First-principles data

Task: estimate the harmonic transition-state theory on RPBE//rev-vdW-DF2 result for the reaction Rh(EtCp)(CO)2* + O* → Rh(CO)2* + cyclo[C(CH2CH3)(O)CHCHCHCH]* on Rh(111) (remark: a ligand is bound by another atom than usual; the saddle is only one stage's, and another may be higher; DFT didn't follow the whole path).
Answer: log10 k$_b$ (s⁻¹ per site, unit coverages) at 300 °C -2.1

Task: estimate the DFT-r2SCAN result for an O atom (bonded to 1 Ga and 3 Zn; 2.62 Å from the defect) at an O vacancy holding one H (charge +1; as H on metal; the missing O was bonded to 1 Ga and 3 Zn; nearest metals Zn at 1.7 Å, Zn at 2.3 Å, Zn at 2.5 Å, Zn at 2.6 Å and Ga at 3.3 Å) in amorphous gallium zinc oxide with an atomic Ga:Zn ratio of 1:2 (remark: not checked against measurements; a learned potential made the glass; includes a lasting rearrangement of the glass; without the cell's charged background, about 0.2 eV higher per unit of positive charge; with the core hole its sign may differ).
Answer: initial-state O 1s binding energy relative to the average for oxygen in the defect-free film -0.02 eV and O 1s binding energy shift in the initial-state approximation, relative to the same atom without the defect 0.28 eV

Task: estimate the DFT-r2SCAN result for an O atom (bonded to 1 In, 1 Ga and 1 Zn; 3.06 Å from the defect) at an O vacancy (charge 0; the missing O was bonded to 2 In, 1 Ga and 1 Zn; nearest metals In at 1.9 Å, Ga at 2.2 Å, Zn at 2.4 Å, In at 2.8 Å and Ga at 3.5 Å) in amorphous indium gallium zinc oxide with an atomic ratio of In:Ga:Zn = 2:3:1 (remark: such values missed their lab check; a learned potential made the glass).
Answer: ¹⁷O QCC (C_Q) 4.46 MHz and EFG asymmetry parameter η 0.27

Q: What does r2SCAN on HSE06 geometries give for a Mg$_{\mathrm{Ge}}$ center in germanium (Ge) (at the measured lattice, charge -1, spin 1/2, about Cs symmetry, nucleus: Ge with 4 Ge at 2.45 Å, 3.88 Å from the atom with the most spin, mean of 2 alike) (remark: not fully relaxed; probably depends on the cell's size; sensitive to the k-mesh)?
A: The local spin population from Voronoi analysis is 0.029 electrons.

Q: What does B2GP-PLYP-D3(BJ)//ωB97X-D3(BJ) give for the gas-phase dissociation Co(vtms)(CO)2(NO) → Co(CO)2(NO) + SiMe3(vinyl) (vtms: vinyltrimethylsilane) (remark: not checked against measurements)?
A: The bond dissociation energy (BDE) at 0 K is 1.37 eV.

Q: What does r2SCAN+rVV10//rev-vdW-DF2 give for the reaction MoOCl4* + Si* → MoOCl3* + SiCl* on Mo(321) precovered with 5.4 Si per nm² (1.11 nm² cell) (remark: the same calculation in rev-vdW-DF2 missed its lab check on clean surfaces' barriers; only an estimate, as no saddle converged; the clean surface's value is doubtful)?
A: The transition-state destabilization relative to the clean surface, both energies referenced to the gas (positive = less stable) is 3.73 eV.

Q: What does r2SCAN on r2SCAN+rVV10 geometries give for a free-standing (001) film of 6 cation layers cut from monoclinic (P21/c) ZrO2 (2×1 cell, bare, doped with 1 Al for Zr and 1 F for O per 54 Å² cell, dopants in the middle layers) (remark: not checked against measurements)?
A: The incorporation energy per Al (corundum-type α-Al2O3 and HF → monoclinic ZrO$_2$ and H$_2$O) is 0.185 eV per Al and the absolute difference in vacuum-level step between the doped and undoped films is 0.11 eV.

Task: estimate the rev-vdW-DF2 result for the reaction Si3H8* → SiH3SiHSiH3* + H* on Co/Si-terminated CoSi(100) precovered with 2.6 acac per nm² (1.56 nm² cell, acac: acetylacetonate) (remark: this method missed its lab check on clean surfaces' barriers; the clean surface's cell may differ in width; the clean surface's value is doubtful).
Answer: transition-state destabilization relative to the clean surface, both energies referenced to the gas (positive = less stable) 1.97 eV

Task: estimate the DFT-HSE06 result for a H$_{\mathrm{P}}$ center in InAlP$_2$ [P$\bar{4}$m2] (remark: a charge may not be stable).
Answer: (-/2-) charge transition level above the VBM 1.99 eV and (-/2-) charge transition level below the CBM 0.27 eV

Q: What does r2SCAN+rVV10 with HSE06 band edges give for a Pt$_{\mathrm{Sb}}$ center in antimonselite (antimony(III) selenide) (4c site, 6 Se neighbors, mean distance 2.95 Å, chemical potentials giving the lowest formation energy: Δμ(Pt) = -0.86 eV, Δμ(Sb) = -0.37 eV (elemental references)) (remark: not checked against measurements)?
A: The E$_f$(q = +3, E$_F$ = E$_{VBM}$) is 0.39 eV, the E$_f$(q = +2, E$_F$ = E$_{VBM}$) is 1.08 eV, the E$_f$(q = +1, E$_F$ = E$_{VBM}$) is 0.93 eV, the E$_f$(q = 0, E$_F$ = E$_{VBM}$) is 1.66 eV, the E$_f$(q = -1, E$_F$ = E$_{VBM}$) is 1.75 eV and the E$_f$(q = -2, E$_F$ = E$_{VBM}$) is 3.36 eV.

Q: What does LC-ωPBE-D3(BJ)/SMD//B3LYP-D4 give for the aqueous cleavage of the Si-O bond of Si(C(CH3)3)(CH3)2-OSiH3 (a cluster model of a silylated oxide or low-k film) by HF (reactants plus 3 explicit H2O, etchant conc. 1 M, direct non-adduct route) (remark: this method missed its lab check)?
A: The activation free energy at 25 °C (largest rise from the reactants or any earlier minimum) is 124.2 kJ/mol and the log10 of the pseudo-first-order Eyring rate constant per bond in s⁻¹ at 25 °C and 1 mol/L etchant is -9.0.

Task: estimate the harmonic transition-state theory on r2SCAN+rVV10//rev-vdW-DF2 result for the reaction Al(C2H5)3* → Al(C2H5)2* + C2H5* on Al/Ir-terminated IrAl(110) precovered with 2.9 CH2CHCH2 per nm² (1.02 nm² cell) (remark: the same calculation in rev-vdW-DF2 missed its lab check on clean surfaces' barriers; the barrier may be too high, as the path starts above the reactants' lowest state; the layer rearranges into a higher form than its reference, and a lower one may exist; no saddle was found on the path; may be too fast, as any rise to the separated fragments isn't counted).
Answer: log10 of the probability of reaction per impinging gas molecule at 300 °C, provided the layer does not block it -5.0

Q: What does LAK on r2SCAN geometries give for Zn-substituted SiGe (F-43m, 3.12% Zn occupancy on the Si site, 7.3×10²⁰ cm⁻³) (periodically doped ordered alloy, neutral impurities, r2SCAN cell parameters from before doping, excluding SOC) (remark: not checked against measurements)?
A: The free holes per dopant is 2.

Q: What does DFT-HSE06 give for a Fe$_{\mathrm{Si}}$ center in 3C-silicon carbide [F$\bar{4}$3m] (3C polytype, charge 0, spin 2, about C3v symmetry, nucleus: Si with 4 C at 1.88 to 1.89 Å, 3.07 Å from the atom with the most spin, mean of 3 alike) (remark: may be spin-contaminated; the isotropic part lacks core polarization)?
A: The ²⁹Si principal hyperfine coupling constant (smallest in magnitude) is -3.14 MHz, the ²⁹Si hyperfine parameter A$_2$ (principal values ordered by magnitude) is -3.27 MHz and the ²⁹Si principal hyperfine coupling constant of largest magnitude is -4.68 MHz.

Task: estimate the HSE06 (partly with r2SCAN force constants) + T-matrix result for a H$_{\mathrm{O}}$ center in monoclinic zirconium oxide (O site with CN = 3, net defect charge -1 e) (remark: not checked against measurements; the defect's scattering is probably a little low; a charged defect's resonance can depend on the cell's size; the change in the bonds probably reaches beyond the atoms calculated; the host's anharmonic force constants fit less well than usual).
Answer: minimum resonant phonon-scattering frequency, sharp or broad, from the phase shifts δ(ω) 6.6 THz

Task: estimate the G0W0@ωB97X-D3(BJ)//ωB97X-D3(BJ) result for gaseous Zr(NH2)2(NMe2) (name: diamido(dimethylamido)zirconium) (remark: not checked against measurements).
Answer: BE of occupied level 7 (levels counted from the highest, degeneracies grouped) 12.7 eV, BE of occupied level 8 (levels counted from the highest, degeneracies grouped) 13.1 eV, BE of occupied level 9 (levels counted from the highest, degeneracies grouped) 13.9 eV, BE of occupied level 10 (levels counted from the highest, degeneracies grouped) 15.1 eV, BE of occupied level 11 (levels counted from the highest, degeneracies grouped) 15.4 eV and BE of occupied level 12 (levels counted from the highest, degeneracies grouped) 15.7 eV